cluster of 3 rhodium atoms on a silanized, (101)-oriented α-cristobalite SiO₂ substrate with 2.4 trimethylsilyloxy and 2.4 OH groups per square nanometre, adsorption only, no surface reaction; rev-vdW-DF2 (remark: the same calculation in r2SCAN+rVV10 missed its lab check; may include a change of the surface itself; an atom lies within the surface; rests on an intact structure that is metastable against reacting with the surface; the flat form isn't level); energy of the heaped or upright form less the flat-lying form 0.10 eV
tricarbonyl(2,3-dimethylbutadiene)ruthenium adsorbed on bare W(110), coverage 0.88 × 10¹⁴ cm⁻², molecular state; vdW-DF2 (remark: the same calculation in r2SCAN+rVV10 missed its lab check; at best metastable, as a reacted form is lower in r2SCAN+rVV10); adsorbate binding energy Eb (more negative = stronger binding) -2.40 eV
reaction 2 RhAl(s) + [RhCl3]2(g) → 4 Rh(s) + [AlCl3]2(g); rev-vdW-DF2 (remark: this method missed its lab check, putting depositions too far uphill); reaction energy from total electronic energies -6.39 eV; reaction free energy at 200 °C with each gas at 1 bar -6.21 eV; reaction free energy at 300 °C with each gas at 1 bar -6.18 eV; reaction free energy at 400 °C with each gas at 1 bar -6.15 eV
one adsorbed Mo atom on the bare (100) surface of TiN; transition-state theory on r²SCAN+rVV10 (remark: this method missed its lab check on barriers; the program warned about an electronic state; functionals disagree on its spin); rate constant k_hop(25 °C) per path, easiest direction 220000 s⁻¹; rate constant k_hop(100 °C) per path, easiest direction 5.2e+06 s⁻¹; rate constant k_hop(250 °C) per path, easiest direction 1.9e+08 s⁻¹; rate constant k_hop(400 °C) per path, easiest direction 1.4e+09 s⁻¹
elemental tantalum (Im3̄m, No. 229), uniaxial tension along [100] superimposed on a constant hydrostatic tensile stress of 2 GPa, other stress components relaxed, stress and strain relative to the hydrostatic state; r²SCAN; Cauchy stress at 1% tensile strain 1.31 GPa; Cauchy stress at 2.5% tensile strain 3.34 GPa; Cauchy stress at 5% tensile strain 6.53 GPa; Cauchy stress at 7.5% tensile strain 8.77 GPa; Cauchy stress at 10% tensile strain 10.7 GPa; Cauchy stress at 12.5% tensile strain 12.1 GPa
Al cluster with 6 atoms on Al(111), most stable configuration found, no reaction with the surface; r²SCAN+rVV10 (remark: this method missed its lab check; a larger cell may hold a lower, longer shape); average adatom–adatom binding energy per atom of the cluster, isolated-adatom reference (positive = attractive) 0.52 eV; energy to remove one atom from the cluster as an isolated adatom 0.72 eV; energy per atom relative to the bulk metal 0.35 eV; mean adsorption energy per atom relative to free atoms (positive = exothermic) 3.39 eV; dissociation energy into adsorbed 4-atom and 2-atom clusters 1.03 eV; dissociation energy into adsorbed 3-atom and 3-atom clusters 0.98 eV
the gas-phase dissociative ionization e⁻ + HfF3(NMe2) → HfF2(NMe2) + F⁺ + 2 e⁻; r²SCAN-D4//ωB97X-D3(BJ) (remark: not checked against measurements); thermodynamic threshold (T = 0 K) 24.35 eV
reaction CH₂CHO* + O* → CH₂CO* + OH* on the Ir(111) surface; rev-vdW-DF2 (remark: this method missed its lab check; a lower path, on which other bonds change too, may exist); reaction barrier referenced to the separately adsorbed reactants 1.36 eV
Si₀.₅Ge₀.₅(100) 2×1 with a single H bonded to each dimer atom, etch step Cl2(g) → Cl (on a further Ge) + Cl (on a further Si), with the surface's Ge-Si parted (the first reaction of Cl2 near the Ge-Si dimer bond of (*Si)2(*SiH)GeH), Ge site, starting bonds (Å): H 1.54, Si 2.40, Si 2.41, Si 2.44, cell 1.22 nm²; r²SCAN+rVV10 (remark: one random arrangement of the alloy); Cl–Cl distance at the saddle point, bond broken by the reaction 2.26 angstrom; lower bound on the imaginary frequency of the transition state 128 cm⁻¹
polar o-phase (Pca21) Hf₀.₅Zr₀.₅O₂ (011) film with 6 layers of metal ions and vacuum on both sides, polarization along c, alternating Hf and Zr planes, 1×2 supercell, 1 O²⁻ moved from the negative to the positive surface per 75 Å² cell; r²SCAN+rVV10 (remark: not checked against measurements); cation interlayer distance d_1,2, counted from the positive polar face 1.476 angstrom; cation interlayer distance d_2,3, counted from the positive polar face 1.883 angstrom; cation interlayer distance d_3,4, counted from the positive polar face 1.730 angstrom; cation interlayer distance d_4,5, counted from the positive polar face 1.998 angstrom; cation interlayer distance d_5,6, counted from the positive polar face 1.483 angstrom
Ru(cymene)(tmm) adsorbed on Ru(0001) precovered with 10.1 H per nm², 1.59 nm² cell, cymene: p-cymene, tmm: trimethylenemethane; optB88-vdW//rev-vdW-DF2 (remark: the same calculation in rev-vdW-DF2 missed its lab check on clean surfaces; the search may have missed a lower arrangement of the layer); adsorption energy ΔE_ads (exothermic negative) -1.24 eV; change in adsorbate binding energy from the clean surface (positive = weakened, negative = strengthened) 0.49 eV
tetragonal (P42/nmc) ZrO2 with N on 1.56% of the anion sites and F on 1.56% of the anion sites, unstrained Zr₃₂O₆₂NF supercell; r²SCAN (remark: not checked against measurements); shortest pseudocubic lattice parameter 5.098 angstrom; middle pseudocubic lattice parameter 5.098 angstrom; largest pseudocubic lattice parameter 5.229 angstrom
NbPdSi (Pnma, No. 62), at the r2SCAN equilibrium geometry, lattice constants ordered b < a < c; PBEsol + Boltzmann transport with a constant mean free path (remark: the same calculation in r2SCAN missed its lab check); apparent Hall density at T = 295 K based on the magnitude of the average RH 2.08 ×10²² cm⁻³; Hall mobility per nanometre of carrier mean free path (T = 295 K) 1.60 cm2/V·s
non-polar orthorhombic (Pbcn) HfO2 with Y on 12.5% of the cation sites and Nb on 12.5% of the cation sites, stress-free, one quasi-random Hf24Y4Nb4O64 cell; r²SCAN (remark: not checked against measurements); relative energy with respect to the ferroelectric Pca2_1 phase 8.8 meV per formula unit
Ge(110) surface with all other surface sites capped by H, reaction SiH2CH3* → SiH* + CH4(g) (elimination from an adsorbed fragment; the group's CH3 leaves with one of its own H atoms) at two bonded surface atoms (Ge-SiH2CH3 and Ge-H), lateral cell area of 1.36 nm²; transition-state theory on HSE06-D3(BJ)//r²SCAN+rVV10 (remark: not checked against measurements); log₁₀ of the first-order rate constant for crossing the barrier from the start of the path, in s⁻¹, at 300 °C -11.0; log₁₀ of the first-order rate constant for crossing the barrier from the start of the path, in s⁻¹, at 400 °C -7.3; log₁₀ of the first-order rate constant for crossing the barrier from the start of the path, in s⁻¹, at 500 °C -4.6
rhombohedral barium metatitanate, titanium-site lanthanum; HSE06 (remark: a further charge may be stable; not checked against measurements); most positive thermodynamically stable charge state 0.00 e; lowest charge state that is stable -1 e
fcc Ir(111) / 1 atomic plane of bcc W(110) / fcc Ir(111) junction, layers given from bottom to top, coincidence supercell of 15:14:15 surface cells, strain ≤ 1.8%, close-packed directions rotated by 11° then 11° from one crystal to the next, leads in twin orientation; r²SCAN (remark: this method missed its lab check; an idealized interface; a layer is distorted or partly rebuilt); Wad of the W/upper Ir interface 6.82 J/m2
HfN (Fm-3m), Si on Hf's site; r²SCAN; Bader charge on Si 2.75 e; atomic magnetic moment of silicon 0.0 μB; Ω_rel -5.3 Å3; d_min(Si-N) 2.02 angstrom
ScAl7N8 (Cm), Zr on Sc's site, an ordered alloy; HSE06; Zr–N nearest-neighbour bond length for charge +1 2.01 angstrom; Zr displacement from the ideal lattice site, charge state +1 0.02 angstrom; Zr–N nearest-neighbour bond length for charge 0 2.02 angstrom; Zr displacement from the ideal lattice site, charge state 0 0.18 angstrom
the gas-phase reaction LaEtCl2 → LaCl2 + Et; ωB97M(2)//PBE0-D3(BJ) (remark: not checked against measurements); bond dissociation enthalpy (BDE) at 298 K 269.4 kJ mol⁻¹
tetragonal (P42/nmc) ZrO₂:Sr with Sr at a cation-site fraction of 9.38% and compensating V_O at an O-site fraction of 4.69%, fully relaxed Zr₂₉Sr₃O₆₁ supercell, one special quasi-random structure; r²SCAN+rVV10 (remark: the tetragonal cell is distorted, and is tetragonal only on average; the cell is held, and may deform if free; nearer to cubic than to tetragonal); effective polar phonon wavenumber 258 cm⁻¹
head-to-tail 90° domain boundary parallel to (101) in orthorhombic Zr₀.₇₅Hf₀.₂₅O₂ (space group Pca21), a twin that exchanges a and c, by the operation (c,-b,a), cations ordered with one Hf in each 12-atom cell; PBEsol (remark: not checked against measurements); DW energy 553.7 mJ/m²; barrier to translate the whole wall by one step with each O remaining in its original cation tetrahedron 56.2 mJ/m²; ΔP across the wall (O staying in its cation tetrahedron) 75.6 μC cm⁻²
gallium(III) antimonide (F4̄3m, No. 216), (110) antiphase boundary, 3% compressive strain normal to the plane, including the work done against the constant normal stress; LDA on r²SCAN geometries (remark: not checked against measurements); fault energy per unit area 183 mJ/m²
dissociation of adsorbed SiBr₂(CH₃)₂ into adsorbed SiBr(CH₃)₂ and Br on Mo(110); rev-vdW-DF2 (remark: not checked against measurements); energy of reaction with all species adsorbed separately -0.22 eV